At the rev-vdW-DF2 level, F_Si in tetragonal MoSi2(110) (Mo/Si termination, site depth 4.5 Å) shows a height of F above the clean surface's top atoms of -4.53 Å, a displacement of F from the lattice site of 0.49 Å, a distance from F to the nearest Mo of 2.18 Å, a distance from F to the nearest Si of 2.49 Å, a Bader charge of F of -0.77 e and a largest displacement of a host atom of 0.10 Å.